{"formula": "SiO2 (amorphous)", "case": "one CH4 molecule, at one cell's bottleneck, in a ring of 9 Si and 9 O atoms, centred 2.05 Å from the nearest atom of the undisturbed glass, closest contact H to O 1.96 Å", "xc": "PBE0-D3(BJ) on r²SCAN+rVV10 geometries", "remark": "not checked against measurements; a learned potential made the glass", "barrier to permeation (highest point of the easiest path through the glass, relative to the free gas) [eV]": 1.48, "barrier to diffusion (highest point of the easiest path through the glass, relative to the lowest site) [eV]": 1.88}
{"formula": "Si4O5N2 (amorphous)", "case": "one Cl2 molecule, at one cell's bottleneck, in a ring of 6 Si, 1 N and 5 O atoms, centred 1.95 Å from the nearest atom of the undisturbed glass, closest contact Cl to O 2.65 Å", "xc": "rev-vdW-DF2 on r²SCAN+rVV10 geometries", "remark": "not checked against measurements; a learned potential made the glass; for the intact gas, which may also react with the glass", "barrier to permeation (highest point of the easiest path through the glass, relative to the free gas) [eV]": 2.46, "barrier to diffusion (highest point of the easiest path through the glass, relative to the lowest site) [eV]": 2.88}
{"formula": "organosilicate glass (SiCOH) with CH3/Si = 2/3 (Si27C18O45H54 model)", "case": "one Ne atom, at one cell's bottleneck, centred 1.88 Å from the nearest atom of the undisturbed glass, closest contact Ne to H 2.09 Å", "xc": "r²SCAN on r²SCAN+rVV10 geometries", "remark": "not checked against measurements; the glass is a bond-switching model", "barrier to permeation (highest point of the easiest path through the glass, relative to the free gas) [eV]": 0.28, "barrier to diffusion (highest point of the easiest path through the glass, relative to the lowest site) [eV]": 0.34}
{"formula": "a-Si:H with C_H = 10 at.% (simulation cell: H12Si108)", "case": "one H2O molecule, at one cell's bottleneck, in a ring of 16 Si atoms, centred 1.42 Å from the nearest atom of the undisturbed glass, closest contact H to H 1.39 Å", "xc": "r²SCAN+rVV10", "remark": "not checked against measurements; a learned potential made the glass; for the intact gas, which may also react with the glass; one of the path's saddles is unconfirmed, so the barrier may be too low", "barrier to permeation (highest point of the easiest path through the glass, relative to the free gas) [eV]": 1.00, "barrier to diffusion (highest point of the easiest path through the glass, relative to the lowest site) [eV]": 1.32, "zero-point correction to the barrier to permeation [eV]": 0.06}
{"formula": "organosilicate glass (SiCOH) with 25% of the bridging O atoms replaced by CH2 (Si32C16O48H32 supercell)", "case": "one Ne atom, at one cell's bottleneck, centred 1.85 Å from the nearest atom of the undisturbed glass, closest contact Ne to H 2.07 Å", "xc": "r²SCAN on r²SCAN+rVV10 geometries", "remark": "not checked against measurements; the glass is a bond-switching model", "barrier to permeation (highest point of the easiest path through the glass, relative to the free gas) [eV]": 0.12, "barrier to diffusion (highest point of the easiest path through the glass, relative to the lowest site) [eV]": 0.16}
{"formula": "amorphous silicon oxycarbide with 9% C and no H (modelled as Si42C10O64)", "case": "one Kr atom", "xc": "r²SCAN+rVV10", "remark": "not checked against measurements; the glass is a bond-switching model", "barrier to permeation (highest point of the easiest path through the glass, relative to the free gas, median over 5 cells) [eV]": 1.36, "barrier to permeation with zero-point energy (highest point of the easiest path through the glass, relative to the free gas, median over 5 cells) [eV]": 1.38, "barrier to diffusion (highest point of the easiest path through the glass, relative to the lowest site, median over 5 cells) [eV]": 1.70, "barrier to diffusion with zero-point energy (highest point of the easiest path through the glass, relative to the lowest site, median over 5 cells) [eV]": 1.72}
{"formula": "Al2SiO5 (amorphous)", "case": "one Ar atom, at one cell's bottleneck, in a ring of 3 Al, 3 Si and 6 O atoms, centred 1.62 Å from the nearest atom of the undisturbed glass, closest contact Ar to O 2.43 Å", "xc": "r²SCAN+rVV10", "remark": "not checked against measurements; a learned potential made the glass; bonds of the glass change", "barrier to permeation (highest point of the easiest path through the glass, relative to the free gas) [eV]": 2.92, "barrier to diffusion (highest point of the easiest path through the glass, relative to the lowest site) [eV]": 3.15, "zero-point correction to the barrier to permeation [eV]": 0.04}
{"formula": "low-k organosilicate glass (SiCOH) with a 1:3 CH3:Si ratio (Si30C10O55H30 supercell)", "case": "one triplet O2 molecule, at one cell's bottleneck, centred 1.83 Å from the nearest atom of the undisturbed glass, closest contact O to H 2.46 Å", "xc": "r²SCAN+rVV10", "remark": "not checked against measurements; the glass is a bond-switching model; the search can miss sites where the gas takes an electron or reacts", "barrier to permeation (highest point of the easiest path through the glass, relative to the free gas) [eV]": -0.04, "barrier to diffusion (highest point of the easiest path through the glass, relative to the lowest site) [eV]": 0.21, "zero-point correction to the barrier to permeation [eV]": 0.02}
{"formula": "Si2N2O (amorphous)", "case": "one Ar atom, at one cell's bottleneck, in a ring of 5 Si, 4 N and 1 O atoms, centred 1.82 Å from the nearest atom of the undisturbed glass, closest contact Ar to O 2.37 Å", "xc": "rev-vdW-DF2 on r²SCAN+rVV10 geometries", "remark": "not checked against measurements; a learned potential made the glass", "barrier to permeation (highest point of the easiest path through the glass, relative to the free gas) [eV]": 5.48, "barrier to diffusion (highest point of the easiest path through the glass, relative to the lowest site) [eV]": 5.28}
{"formula": "hydrogenated amorphous SiC with 42 atomic percent hydrogen (simulated as Si40C44H60)", "case": "one Ne atom, at one cell's bottleneck, centred 1.71 Å from the nearest atom of the undisturbed glass, closest contact Ne to H 1.93 Å", "xc": "rev-vdW-DF2 on r²SCAN+rVV10 geometries", "remark": "not checked against measurements; the glass is a bond-switching model", "barrier to permeation (highest point of the easiest path through the glass, relative to the free gas) [eV]": 0.61, "barrier to diffusion (highest point of the easiest path through the glass, relative to the lowest site) [eV]": 0.63}
{"formula": "non-crystalline SiBCN with 8 atom % H (represented by Si28B24N54C8H10)", "case": "one H2 molecule, at one cell's bottleneck, in a ring of 3 Si, 4 B, 1 C and 6 N atoms, centred 1.54 Å from the nearest atom of the undisturbed glass, closest contact H to H 1.79 Å", "xc": "r²SCAN on r²SCAN+rVV10 geometries", "remark": "not checked against measurements; the glass is a bond-switching model; for the intact gas, which may also react with the glass", "barrier to permeation (highest point of the easiest path through the glass, relative to the free gas) [eV]": 0.70, "barrier to diffusion (highest point of the easiest path through the glass, relative to the lowest site) [eV]": 0.77}
{"formula": "amorphous sp²-bonded BN", "case": "one N2 molecule", "xc": "r²SCAN on r²SCAN+rVV10 geometries", "remark": "not checked against measurements; the glass is a bond-switching model; for the intact gas, which may also react with the glass; may be too low, as a cell with no path isn't counted", "barrier to permeation (highest point of the easiest path through the glass, relative to the free gas, median over 3 cells) [eV]": 1.91, "barrier to diffusion (highest point of the easiest path through the glass, relative to the lowest site, median over 3 cells) [eV]": 1.54}